orthorhombic TiNiSi(100) surface in Pnma (9.1 Å film) was studied in r²SCAN, where its N(E) within ~0.2 eV of E_F equals 0.535 states/eV per atom. Within r²SCAN, the (10-10) surface of hafnium nickel antimonide HfNi2Sb in P6_3/mmc (7.2 Å film) is found to have an average nearest-neighbour interatomic distance of 2.425 Å, a separation of the film's two opposite outermost atomic planes of 5.551 Å and a shortest interatomic distance of 2.310 Å.